{"compound": "Na6MgS4", "space_group": "No. 186", "system": "compare: mixture", "method": "PBEsol", "volume calculated with the PBEsol functional [Å3/atom]": 21.99, "energy of formation ΔEf (GGA-PBEsol) [eV per atom]": -1.154}
{"compound": "BaCaPb", "space_group": "No. 189", "method": "r2SCAN", "mean atomic volume [Å3/atom]": 39.1}
{"compound": "CsK2As7", "space_group": "No. 9", "method": "HSE06", "calculated energy band gap [eV]": 2.28}
{"compound": "Tl2PbCdSe4", "space_group": "No. 5", "system": "compare: mixture", "method": "RPBE", "GGA-RPBE atomic volume [Å3/atom]": 31.57, "ΔEf (RPBE) [eV per atom]": -0.340}
{"compound": "CrPt2AuZn2", "space_group": "No. 99", "method": "PBE", "magnetization M [μB/atom]": 0.00}
{"compound": "La4O4Te3Br4", "space_group": "P2", "method": "r²SCAN+rVV10", "magnetization M [μB/atom]": 0.00}
{"compound": "MgCuP", "space_group": "No. 216", "method": "r2SCAN", "mean atomic volume [Å3/atom]": 16.2}
{"compound": "Li3TlMgTe3", "space_group": "No. 25", "system": "treated as non-magnetic", "method": "r²SCAN+rVV10", "calculated density [g/cc]": 4.77, "crystal binding energy relative to isolated atoms [eV per atom]": 2.99}